formula & space group & case & functional & remark & result \\
\hline
B2AlInPAs3 & Cm & - & TASK & - & electron effective mass 0.15 m₀ \\
Ta2RhNiCu2Al2 & P-4m2 & - & PET-OMat-S (machine-learned potential) & - & bulk modulus B 178 GPa \\
cubic Cd3HgSe4 & P-43m & - & r2SCAN & - & crystallographic density Dx 6.106 g/cm³; average nearest-neighbor distance 2.658 Å; length of lattice vector a 6.146 Å; mean Se-site bond distance (CN = 4) 2.661 Å \\
orthorhombic lithium metathiogermanate & Imm2 & - & PET-OMAD-S (machine-learned potential) & without LO-TO splitting & highest optical phonon frequency at Γ 427 cm^-1 \\
tetragonal InAl2P2As & I-4m2 & -3.6% strain applied along the [110] axis & PBEsol & without LO-TO splitting & highest optical phonon frequency at Γ 427 cm^-1 \\
MnFe2Ni3 & P4/mmm & - & r2SCAN & - & ΔEf -0.08 eV per atom \\
YLuTaAsO8 & I-4m2 & - & DD-RSH-CAM & - & calculated band gap Eg 7.70 eV \\
orthorhombic Y2PtZn & Amm2 & - & LDA (VWN) & - & density of states within about 0.2 eV of the Fermi energy 0.816 states/eV per atom; Fermi-surface average of vF 3.099 10⁵ m/s \\
cubic Hf3TaN & Pm-3m & - & PBEsol & - & ΔEf -0.74 eV per atom \\
triclinic Hg2MnZnS2Se2 & P1 & biaxial ε∥ = +3%, (001) plane & PBEsol+U & - & magnetic moment 0.00 Bohr magnetons per atom \\
SrLaAg2Sb2 & P-3m1 & - & revTPSS & - & cell volume per atom 27.0 Å³ per atom \\
tetragonal Be2SnSiP4 & I-4 & biaxial ε∥ = +2%, (001) plane & HSE06 & - & calculated Eg^dir 1.914 eV \\